DFT results

With r2SCAN+rVV10 and r2SCAN, we obtain for brushite CaHPO4·2H2O a C46 of -3.2 GPa. With r²SCAN, we obtain for ZnBeGe2N4 (space group I-4) a C16 of 0.5 GPa. With r2SCAN+rVV10 and r2SCAN, we obtain for BaZnOTe (space group P63mc) a C11 of 91.8 GPa, a C12 of 46.9 GPa, a C13 of 27.8 GPa, a C33 of 74.0 GPa and a C44 of 25.2 GPa. Calculations on SrZrGe2O7 (space group C2) with r²SCAN yield a C11 of 232 GPa, a C12 of 77.2 GPa, a C13 of 97.3 GPa, a C22 of 153 GPa, a C23 of 106 GPa and a C33 of 187 GPa. With r²SCAN, we obtain for KMgBO3 (space group P213) a C11 of 91.9 GPa, a C12 of 47.3 GPa and a C44 of 28.9 GPa. Calculations on GeO2 (space group I-4m2) with r²SCAN yield a C11 of 51.7 GPa, a C12 of 29.2 GPa, a C13 of 11.8 GPa, a C33 of 42.8 GPa, a C44 of 23.1 GPa and a C66 of 16.7 GPa. With r2SCAN+rVV10 and r2SCAN, we obtain for chalcopyrite LiInTe2 (space group I-42d) a C11 of 36.0 GPa, a C12 of 21.2 GPa, a C13 of 24.4 GPa, a C33 of 40.3 GPa, a C44 of 17.0 GPa and a C66 of 14.4 GPa. Calculations on beta-LiAsSe2 with r²SCAN yield a C46 of 0.0 GPa. With r²SCAN, we obtain for BeS (space group P63mc) a C11 of 197 GPa, a C12 of 56.4 GPa, a C13 of 39.1 GPa, a C33 of 215 GPa and a C44 of 62.2 GPa. Calculations on Ga4SnSb2Te (space group I-42m) with r2SCAN+rVV10 and r2SCAN yield a C11 of 79.2 GPa, a C12 of 38.2 GPa, a C13 of 36.5 GPa, a C33 of 79.6 GPa, a C44 of 38.5 GPa and a C66 of 40.0 GPa. Calculations on YAlSe3 (space group Pm) with r2SCAN+rVV10 and r2SCAN yield a C11 of 46.7 GPa, a C12 of 11.9 GPa, a C13 of 19.5 GPa, a C22 of 102 GPa, a C23 of 13.5 GPa and a C33 of 69.5 GPa. Calculations on Dy3WO6(BO3) (space group P63) with r²SCAN yield a C11 of 232 GPa, a C12 of 91.0 GPa, a C13 of 87.1 GPa, a C33 of 255 GPa and a C44 of 60.7 GPa.